Crystal	Space group	System	Functional	Remark	Isotropic ¹¹⁹Sn hyperfine coupling constant A_iso [MHz]	Anisotropic ¹¹⁹Sn hyperfine coupling constant b (A∥ = a + 2b) [MHz]
rutile SnO2	P42/mnm	Ir on Sn's site, charge +2, spin 1/2, about D2h symmetry, nucleus: Sn with 6 O at 2.05 to 2.12 Å, 3.22 Å from the atom with the most spin, mean of 2 alike	PBEsol on HSE06 geometries	the isotropic part lacks core polarization	99.2	-1.40